Calculations on Mn2Ni4ZnGe (space group C2/m) with SCAN yield a net moment of 1.11 μB/atom.
Calculations on orthorhombic sodium selenate (space group Fddd) (keeping the Na2SO4 lattice) with DFT (PBE) yield a computed smallest direct gap of 3.623 eV.
Calculations on tetragonal lithium zinc thiophosphate (space group I-4) with DFT (PBEsol) yield a lowest optical phonon at the zone centre (negative if imaginary) of 79.18 cm⁻¹, a mean electronic relative permittivity of 5.035, a long-wavelength refractive index (mean over directions) of 2.244 and a birefringence (extraordinary less ordinary index) of 0.017.
With optB88-vdW, we obtain for wurtzite SiGe (space group P63mc) a volume of 22.1 Å³/atom.
Calculations on rhombohedral hafnium carbide (space group R3m) with DFT (PBEsol) yield a volume of 15.4 Å³/atom.
With PET-OMat-S+D3(BJ) (machine-learned potential), we obtain for trigonal ordered In0.5Ga0.5P (space group P3m1) a volume of 22.9 Å³/atom.
With DFT (PBEsol), we obtain for rhombohedral ordered Ge0.375Si0.625 (space group R3m) (remark: doubtful: it includes the strain energy of another functional's geometry) an energy of formation of 0.02 eV/atom.
With PET-OMat-S+D3(BJ) (machine-learned potential), we obtain for WS2 (space group P63/mmc) (+1% biaxial strain in the (0001) plane) an energy relative to the unstrained cell of 2.942 meV/atom and a mean in-plane stress, positive in tension of 2.634 GPa.